HISS predicts that a-In-Ga-Zn-O (In:Ga:Zn = 2:3:1) containing an O_i defect (at a site where it rests at charge 0 as a peroxide ion, with O bonded to Ga at 1.94 Å, In at 2.25 Å, Ga at 2.29 Å, and O bonded to In at 2.21 Å, In at 2.35 Å) (remark: a learned potential made the glass; not checked against measurements, and a related check on crystals missed; one site in one model) has a (0/2-) thermodynamic transition level below the conduction band edge of 1.42 eV and a (0/2-) thermodynamic transition level above the valence band edge of 2.05 eV. B2GP-PLYP-D3(BJ)//ωB97X-D3(BJ) gives gaseous Rh(CO)(NO) (name: carbonyl(nitrosyl)rhodium) (remark: not checked against measurements; the double hybrid and the other functionals disagree; spin-contaminated) an adiabatic ionization energy of 9.43 eV. scalar-relativistic Hartree-Fock predicts that an isolated neutral N–Ir atom pair (lowest-lying state found, central collision (b = 0), energy in the centre-of-mass frame) (remark: not checked against measurements) has a distance of closest approach at 300 eV of 0.668 Å, a distance of closest approach at 1000 eV of 0.4671 Å and a distance of closest approach at 3000 eV of 0.3147 Å. RPBE on r2SCAN geometries gives Ge<sub>i</sub> migration in hexagonal TaSi<sub>2</sub> (space group P6<sub>2</sub>22) (remark: not checked against measurements) a diffusion barrier along [001] of 0.81 eV, an E<sub>m</sub> (3D) of 1.20 eV, a solution energy at the highest saddle point, relative to bulk Ge of 5.40 eV, a relative energy of the true interstitial configuration, referenced to the most stable configuration with the atom on a host site of 0.47 eV and a migration barrier for purely interstitial diffusion, without occupying a host lattice site of 1.50 eV. PBEsol on HSE06 geometries predicts that the silicon-vacancy pair (Si<sub>Ga</sub>–V<sub>In</sub>) in monoclinic InGaZnO<sub>4</sub> (space group P2/m) (Ga and Zn ordered in rows, charge -1, spin 1/2, on the In site with 6 O at a mean 2.19 Å, about C1 symmetry, nucleus: Si with 4 O at 1.62 to 1.68 Å, part of the defect, 3.82 Å from the atom with the most spin) has a Voronoi spin population of the atom of 0.000 electrons. LAK on r2SCAN geometries gives an In atom (bonded to 5 O; 3.06 Å from the defect) at interstitial H (charge +1; as a hydroxyl; nearest metals In at 2.6 Å, Zn at 2.6 Å, In at 2.7 Å, In at 3.1 Å and In at 3.2 Å) in amorphous In-Zn oxide (In:Zn = 2:1) (remark: such values missed their lab check, which had only other elements; a learned potential made the glass; includes a lasting rearrangement of the glass) a ¹¹⁵In quadrupole coupling C_Q (eQV_zz/h) of 260 MHz. CCSD(T)//ωB97X-D3(BJ) predicts that the loss of Cl⁻ from GaFCl on gas-phase electron attachment to leave neutral GaF (remark: not checked against measurements) has a thermochemical onset at 0 K of -1.73 eV. harmonic transition-state theory on RPBE//rev-vdW-DF2 predicts that the dissociation of adsorbed CH<sub>3</sub> into adsorbed CH<sub>2</sub> and adsorbed H on the Ru/Si-terminated (110) surface of CsCl-type RuSi has a decadic logarithm of the forward rate coefficient in s⁻¹ at 200 °C of 3.1, a decadic logarithm of the forward rate coefficient in s⁻¹ at 300 °C of 4.6, a decadic logarithm of the forward rate coefficient in s⁻¹ at 400 °C of 5.6 and a log10 of the reverse rate constant in s⁻¹ at 300 °C, per site at unit coverages of 10.4. r2SCAN on HSE06 geometries predicts that the gallium-gallium pair (Ga<sub>Si</sub>–Ga<sub>Si</sub>) in Si (charge -1, spin 1/2, about D3d symmetry, nucleus: Si with 4 Si at 2.35 to 2.36 Å, 7.61 Å from the atom with the most spin, mean of 6 alike) (remark: the isotropic part lacks core polarization) has a ²⁹Si Fermi contact term of -3.75 MHz and an axial spin-dipolar term b of the ²⁹Si A-tensor (A∥ = a<sub>iso</sub> + 2b) of -1.04 MHz. collision-limit rate theory on CCSD(T)//ωB97X-D3(BJ) predicts that HfI4 + AlCl3 → HfClI3 + AlCl2I (gas-phase ligand exchange) (remark: not checked against measurements; no saddle was found, and the real rate may be far lower) has a common logarithm of an upper bound on the second-order rate coefficient in cm³ molecule⁻¹ s⁻¹ at 100 °C in the infinite-pressure limit of -9.7, a common logarithm of an upper bound on the second-order rate coefficient in cm³ molecule⁻¹ s⁻¹ at 200 °C in the infinite-pressure limit of -9.7, a common logarithm of an upper bound on the second-order rate coefficient in cm³ molecule⁻¹ s⁻¹ at 300 °C in the infinite-pressure limit of -9.6 and a common logarithm of an upper bound on the second-order rate coefficient in cm³ molecule⁻¹ s⁻¹ at 400 °C in the infinite-pressure limit of -9.6. r2SCAN predicts that Hf<sub>0.5</sub>Zr<sub>0.5</sub>O<sub>2</sub>:Ce (Pca2₁, Ce on 6.25% of cation sites) (uniform switching through the tetragonal structure, (001) film, ε<sub>biax</sub> = 0%, one quasirandom Hf<sub>15</sub>Zr<sub>15</sub>Ce<sub>2</sub>O<sub>64</sub> cell) (remark: the same calculation in r2SCAN+rVV10 missed its lab check; real films switch at far lower fields) has an intrinsic E<sub>c</sub> from the steepest slope of the path (forward) of 12.0 MV/cm and an E<sub>c</sub> (intrinsic, max. path slope, backward) of 11.8 MV/cm. HSE06 gives a copper dopant on a magnesium site in MgO (lowest formation energy configuration for each q) (remark: the supercell may bias an open shell's anisotropy; not checked against measurements) a principal value of the isotropic elastic dipole tensor, P, for q = +1 and E<sub>F</sub> = E<sub>VBM</sub> (positive = expansive) of -1.4 eV. r2SCAN+rVV10//rev-vdW-DF2 predicts that solid Ti(C13H21)(Me)3 (C13H21 has SMILES CC(C)(C)c1cc[c-](C(C)(C)C)c1) (molecular solid, space group: P21/c, formula units per primitive cell: 4, packing: hypothetical, from the Hf analog) (remark: the same calculation in rev-vdW-DF2 missed its lab check on differences between like compounds) has a sublimation energy excluding zero-point and thermal contributions of 100.4 kJ/mol and a sublimation enthalpy at 298 K from the static energy with a −2RT correction of 95.5 kJ/mol. ωB97X-D3(BJ) gives gaseous MoCp2F⁻ (singlet, anion of: bis(cyclopentadienyl)fluoromolybdenum) a min. Mo-C distance (centre to ligand) of 2.209 Å, a largest Mo–C separation between centre and ligand of 2.309 Å, a Mo–F distance of 2.065 Å, a Cg–Mo–Cg angle (Cg = Cp ring centroid) of 147 ° and a Cp(centroid)–Mo–F angle of 106 °. HISS predicts that a single Cl-for-O substitution in an amorphous oxide with cation composition In:Ga:Zn = 1:1:4 (n-type limit (E<sub>F</sub> at the CBM), references ½Cl<sub>2</sub> and ½O<sub>2</sub>) (remark: a learned potential made the glass; not checked against measurements; some of its traps are shallow in r2SCAN, and may ionise in a larger cell) has a standard deviation of the site-dependent formation energy for the charge state q = -1 of 0.63 eV. rev-vdW-DF2 predicts that the reaction Ir(Me-amd)* → Ir(CH3NC(CH3)NCH2)* + H* on Ir(111) (Me-amd: N,N'-dimethylacetamidinate) (remark: this method missed its lab check) has a barrier height from the adsorbed reactant to the transition state of 0.82 eV. r2SCAN + Boltzmann transport with a constant mean free path gives orthorhombic TaIrTe<sub>4</sub> (space group Pmn2<sub>1</sub>) (crystal structure from r²SCAN, cell edges a, b, c in order of increasing length) (remark: this method missed its lab check; without dispersion, so weakly bound layers or chains may lie too far apart; its Fermi surface is small, so slight doping could change this greatly; the bands' parts of the mean Hall coefficient nearly cancel, so unequal scattering could change even its sign; so anisotropic that a polycrystal's value can lie far from the mean) an apparent carrier density 1/(e·abs(⟨R<sub>H</sub>⟩)) at 295 K of 0.0418 ×10²² cm⁻³ and a μ<sub>H</sub>/λ at 295 K (mean free path λ in nm) of 6.80 cm2/V·s. LC-ωPBE-D3(BJ)/SMD//B3LYP-D4 predicts that nucleophilic cleavage of the Si–Cl bond in Si(SiH<sub>3</sub>)<sub>3</sub>–Cl (a cluster model for Si following a halogen etch) by the F⁻ anion in aqueous media (associative pathway, 3 additional explicit waters, etchant concentration 1 mol/L) (remark: this method missed its lab check) has a free energy of the pre-reaction complex with respect to the isolated reactants at 25 °C of 34.6 kJ/mol, a ΔG(separated reactants → intermediate adduct) at 25 °C of -10.0 kJ/mol and a Gibbs energy ΔG of the post-reactive complex relative to the reactants at infinite separation (25 °C) of -22.4 kJ/mol. PBEsol predicts that a (111) superlattice of perovskite SrTiO3 and CaZrO3 (1 and 1 cation planes in turn, stress-free, space group Pc, pseudocubic axes a ≤ b ≤ c, single domain at 0 K and fixed strain) (remark: the same calculation in r2SCAN+rVV10 missed its lab check; the cell is polar, so this may be a frozen ferroelectric's response; omits the quantum motion that keeps real SrTiO3 non-polar) has a smallest principal component of the static permittivity tensor of 59.3, an intermediate principal static dielectric constant of 65.8 and a largest eigenvalue of the static dielectric tensor of 72.4. optB88-vdW//r2SCAN+rVV10 predicts that the reaction OH* + nPrCOOH → C4H7O2* + H2O (nPrCOOH = butanoic acid) on amorphous Al2O3 with 7.2 OH per nm² (1.11 nm² cell) (remark: not checked against measurements; one patch of a glass that a learned potential made; other bonds change too; the slab has a lower form) has a reaction energy including product desorption, relative to the separated reactants of -0.80 eV and a desorption energy E<sub>des</sub> of the gas-phase product of 0.34 eV. transition-state theory on r2SCAN+rVV10 predicts that the etch step *MoOCl + *Cl → MoOCl2(g) (the Mo is an adatom, and takes Cl from the terrace) on Mo(110) whose terrace holds 5.4 Cl atoms per nm² (1.12 nm² slab cell) (remark: not checked against measurements; the products lie above the transition state) has a log10(k [s⁻¹]) of the activated step at 25 °C of 7.3, a log10(k [s⁻¹]) of the activated step at 250 °C of 9.8 and a log10(k [s⁻¹]) of the activated step at 600 °C of 11.1. PBEsol predicts that a nickel substitutional in Al (remark: this method missed its lab check) has a one third of the trace of the isotropic elastic dipole tensor, Tr(P)/3 (positive if the defect expands the lattice) of -5.6 eV. HSE06 ΔSCF predicts that an O atom (bonded to 2 Si at 1.63 to 1.67 Å with an angle of 130°; 3.3 Å from the defect's centre; 1.1 Å into the amorphous SiO2 from the Si/SiO2 interface at the channel's lower face) at a Si dangling bond (backed by three Si) (charge 0; spin moment 1 μB; 0.6 Å into the Si from the Si/SiO2 interface at the channel's lower face) in a stack of HfO2/SiO2 on Si(001) (model 2) (remark: atoms' shifts narrowly missed their lab check; one small model of the interface; the mean of any spin-split line) has an E<sub>B</sub>(O 1s) − mean E<sub>B</sub>(O 1s, interior of defect-free a-SiO<sub>2</sub> on the upper channel face) of -1.05 eV. transition-state theory on HSE06-D3(BJ)//r2SCAN+rVV10 predicts that the reaction O-H* + Sn(tBu)(NMe2)3 → O-Sn(tBu)(NMe2)2* + HNMe2 (first ligand exchange) on wurtzite-phase ZnO(0001) ALD starting surface with 5.6 bridging hydroxyls (OH) per nm² (in-plane supercell area 1.08 nm²) (remark: r2SCAN+rVV10 missed its lab check on barriers; the polar slab has an unscreened field) has a log10 of the surface reaction rate constant in s⁻¹, starting from the adsorbed state, at 100 °C of 11.7, a log10 of the surface reaction rate constant in s⁻¹, starting from the adsorbed state, at 200 °C of 12.0, a log10 of the surface reaction rate constant in s⁻¹, starting from the adsorbed state, at 300 °C of 12.1 and a log10 of the surface reaction rate constant in s⁻¹, starting from the adsorbed state, at 400 °C of 12.2.